Simulation summary

[mBEEF] γ-H4NBr [P4/nmm], sheet, 1 layer: electron band mass = 0.56 m₀
[r2SCAN+rVV10] NiRhP(10-10) [P-62m], t_film = 5.1 Å: theoretical bandgap = 0.0 eV
[hybrid DFT (HSE06)] Pd2Ni2Pt4Mg [Imm2] (remark: doubtful): mean atomic volume = 15 A^3/atom
[DFT (PBEsol)] CaSr6Ba2(100) [C2/m], t_film = 12.5 Å: γ_surf = 0.5 J m⁻²